Simulation summary

Formula; System; Functional; Remark; ¹⁷O quadrupolar coupling constant C_Q [MHz]; Asymmetry η_Q of the quadrupole coupling tensor
low-density amorphous InGaZnO4 (4.75 g/cm³); "O atom (of a hydroxyl; neighbours Zn at 2.07 Å (which has 5 O), In at 2.09 Å (4 O); H at 0.968 Å; 0.97 Å from the defect) at an O vacancy holding two H (charge +2; as one H on metal and a hydroxyl; the missing O was bonded to 2 In, 1 Ga and 1 Zn; nearest metals Zn at 2.0 Å, Ga at 2.1 Å, In at 2.6 Å, In at 2.7 Å and Ga at 3.3 Å)"; HSE06 on r2SCAN geometries; "such values missed their lab check; a learned potential made the glass"; 7.89; 0.59